Computed values

PBEsol gives tetragonal CuAu2BiSe4 (I-42m, No. 121) (remark: doubtful: the cell and its end members may not have kept one structure) an energy relative to the composition-weighted average of Cu3BiSe4 and Au3BiSe4 in their I-42m forms of 1.033 meV atom⁻¹.